First-principles data

* Ti₆GaC (titanium gallium carbide) [No. 148]: r2SCAN meta-GGA mean density of states in a window of roughly ±0.4 eV centred on E_F 0.913 states/eV per atom
* CrS₂ (chromium disulfide) [No. 160], Cl(S) defect (site 1 of 2), sublattice concentration 1/32: DFT-LDA total spin magnetic moment of the cell 1 μB, largest local spin magnetic moment μ_spin 0.693 μB
* Ca-La-Ag-Au compound CaLa₂Ag₅Au [No. 38]: r2SCAN meta-GGA V/N 24.4 Å^3/atom
* BaMnS2O8 [R-3], Cl substituting for O (3-fold site), 1 in 32: HSE06 hybrid DFT calculated largest energy gap near the Fermi level 2.611 eV, calculated HOMO-LUMO energy gap ΔE_HL 2.265 eV, total spin magnetic moment of the cell 21 μB, largest local spin magnetic moment μ_spin 4.500 μB
* Mg-Zn-Ga-Al compound MgZnGaAl₂ [No. 107], Hg(Al) defect, sublattice concentration 1/10: HSE06 hybrid DFT mean density of states in a window of roughly ±0.4 eV centred on E_F 0.208 states/eV per atom
* Cs-Rb-Hg-Bi compound Cs₂Rb₂HgBi₂ [No. 166], Te(Bi) defect, sublattice concentration 1/8: PET-OMat-S+D3(BJ) (machine-learned potential) substitutional energy -1.12 eV
* Ag-Sn compound Ag₃Sn [No. 139], v(Ag)⁰ defect (site 1 of 2), 32-site supercell, μ_Ag at the Ag-rich limit: DFT (PBEsol) ΔE_f 0.37 eV
* Fe-Ni compound Fe₄Ni₃ [No. 2], v(Ni)⁰ defect (site 2 of 3), 28-site supercell, μ_Fe at the Fe-rich limit: r2SCAN meta-GGA ΔE_f 1.91 eV